Calculated properties

cubic Ag1 Au1 Ni2 (space group Fm$\bar{3}$m, cubic) / r2SCAN meta-GGA / density: 12.66 g/cm³ / mean distance to the nearest neighbour: 2.620 Å / lattice constant a: 6.051 Å / mean distance from the Ag site to its 8 nearest neighbours: 2.620 Å
Mg2CdHg4S7 (space group R3m) / r2SCAN meta-GGA / density: 5.645 g/cm³ / mean distance to the nearest neighbour: 2.513 Å / lattice constant a: 4.139 Å / lattice constant c: 70.67 Å / mean distance from the S site to its 4 nearest neighbours: 2.532 Å
monoclinic Al1 K1 O2 (space group C2, monoclinic) / GGA-PBEsol / density: 2.132 g/cm³ / mean distance to the nearest neighbour: 1.995 Å / lattice constant a: 11.32 Å / lattice constant b: 5.937 Å / lattice constant c: 4.963 Å / β of the conventional cell: 113.7 °
tetragonal In1 O1 Sc2 Ti1 (space group P4/mmm, tetragonal) / r2SCAN meta-GGA / density: 5.337 g/cm³ / mean distance to the nearest neighbour: 2.332 Å / lattice constant a: 4.517 Å / lattice constant c: 4.096 Å / mean distance from the In site to its 12 nearest neighbours: 3.097 Å
cubic Al1 Sn1 Ta6 (space group Pm$\bar{3}$, cubic) / r2SCAN meta-GGA / density: 14.21 g/cm³ / mean distance to the nearest neighbour: 2.669 Å / lattice constant a: 5.240 Å / mean distance from the Sn site to its 12 nearest neighbours: 2.938 Å
tetragonal Al1 Pd1 Ta1 (space group I4mm, tetragonal) / r2SCAN meta-GGA / density: 11.29 g/cm³ / mean distance to the nearest neighbour: 2.660 Å / lattice constant a: 2.880 Å / lattice constant c: 11.15 Å / mean distance from the Pd site to its 12 nearest neighbours: 2.787 Å
cubic Cs2 F6 In1 Rb1 (space group Fm$\bar{3}$m, cubic) / r2SCAN meta-GGA / density: 4.546 g/cm³ / mean distance to the nearest neighbour: 2.392 Å / lattice constant a: 9.463 Å / mean distance from the In site to its 6 nearest neighbours: 2.078 Å
RbNaPtH2 (space group R3m) / r2SCAN meta-GGA / density: 4.081 g/cm³ / mean distance to the nearest neighbour: 2.109 Å / lattice constant a: 4.768 Å / lattice constant c: 18.95 Å / mean distance from the Na site to its 7 nearest neighbours: 2.992 Å